{"formula": "NiCu2Al", "sg": "I4/mmm", "case": "(100) surface, 5.3 Å film", "xc": "r2SCAN", "DOS within ~0.2 eV of EF [states/eV per atom]": 0.422}
{"formula": "Si11Ge", "sg": "C2, monoclinic", "xc": "GAM", "calculated VBM–CBM gap [eV]": 1.26}